{"compound": "monoclinic HfO2", "space_group": "P21/c", "system": "Ba on Hf's site next to a vacancy of O, charge +1, spin 1/2, on the O site with 3 Hf at a mean 2.08 Å, about C1 symmetry, nucleus: Ba with 8 O at 2.40 to 3.35 Å, part of the defect, 2.42 Å from the atom with the most spin", "method": "DD-PBE0 on HSE06 geometries", "remark": "this charge is never the stable one", "quadrupole coupling eQVzz/h of ¹³⁷Ba [MHz]": -162, "net spin on the atom (in its Voronoi cell) [electrons]": 0.033}